## 3C-carborundum, substitutional rhenium on the carbon site (ReC), charge state +1, 2 unpaired electrons, off-center Re
r2SCAN + T-matrix results
remark: not checked against measurements; the defect's scattering is probably a little low; a charged defect's resonance can depend on the cell's size; leaves out scattering by the defect's spin or reorientation
lowest resonant phonon-scattering frequency, sharp or broad, from the scattering phase shifts: 3.4 THz

## wurtzite gallium mononitride (P6₃mc), substitutional rhenium on the gallium site (ReGa), q = +2, spin state 2S = 2
HSE06 (partly with r2SCAN force constants) + T-matrix results
remark: not checked against measurements; the defect's scattering is probably a little low; a charged defect's resonance can depend on the cell's size; leaves out scattering by the defect's spin or reorientation; from a small supercell, whose images affect the defect strongly
lowest resonant phonon-scattering frequency, sharp or broad, from the scattering phase shifts: 2.9 THz

## monoclinic HfO2 (P21/c), C on O's site, threefold O site, charge -2
PBEsol (partly with r2SCAN force constants) + T-matrix results
remark: not checked against measurements; the defect's scattering is probably a little low; a charged defect's resonance can depend on the cell's size; the host's anharmonic force constants fit less well than usual
lowest resonant phonon-scattering frequency, sharp or broad, from the scattering phase shifts: 7.9 THz

## diamond (carbon), substitutional palladium impurity (PdC), q = -1, spin state 2S = 3
HSE06 (partly with r2SCAN force constants) + T-matrix results
remark: not checked against measurements; leaves out scattering by the defect's spin or reorientation; from a small supercell, whose images affect the defect strongly
lowest resonant phonon-scattering frequency, sharp or broad, from the scattering phase shifts: 5.6 THz

## wurtzite aluminium nitride (P6₃mc), substitutional palladium on the aluminum site (PdAl), charge state -3
r2SCAN + T-matrix results
remark: not checked against measurements; the defect's scattering is probably a little low; a charged defect's resonance can depend on the cell's size
lowest resonant phonon-scattering frequency, sharp or broad, from the scattering phase shifts: 1.9 THz

## diamond cubic elemental silicon, substitutional selenium impurity (SeSi), electrically neutral
r2SCAN + T-matrix results
remark: not checked against measurements; rough, as its electronic state depends on the k-points; sensitive to a small gap between the defect's levels
lowest resonant phonon-scattering frequency, sharp or broad, from the scattering phase shifts: 3.0 THz

## zinc-blende GeSi (F-43m), Mg on Ge's site, ordered model, charge -2
PBEsol (partly with r2SCAN force constants) + T-matrix results
remark: not checked against measurements; the change in the bonds probably reaches beyond the atoms calculated; the real, disordered material conducts heat much less well
lowest resonant phonon-scattering frequency, sharp or broad, from the scattering phase shifts: 2.5 THz

## zinc-blende aluminium arsenide (F4̄3m), interstitial fluorine atom (Fᵢ), charge state -1
HSE06 (partly with r2SCAN force constants) + T-matrix results
remark: not checked against measurements; the defect's scattering is probably a little low; a charged defect's resonance can depend on the cell's size
lowest resonant phonon-scattering frequency, sharp or broad, from the scattering phase shifts: 2.3 THz

## zinc-blende BP (F-43m), F on P's site, charge -1, 1 unpaired electron, F relaxed off the site
r2SCAN + T-matrix results
remark: not checked against measurements; leaves out scattering by the defect's spin or reorientation
lowest resonant phonon-scattering frequency, sharp or broad, from the scattering phase shifts: 4.7 THz

## sphalerite zinc telluride, substitutional germanium on the zinc site (GeZn), electrically neutral
HSE06 (partly with r2SCAN force constants) + T-matrix results
remark: not checked against measurements; from a small supercell, whose images affect the defect strongly
lowest resonant phonon-scattering frequency, sharp or broad, from the scattering phase shifts: 1.0 THz

## zinc-blende aluminum monophosphide, substitutional arsenic on the aluminum site (AsAl), electrically neutral
HSE06 (partly with r2SCAN force constants) + T-matrix results
remark: not checked against measurements; from a small supercell, whose images affect the defect strongly
lowest resonant phonon-scattering frequency, sharp or broad, from the scattering phase shifts: 2.5 THz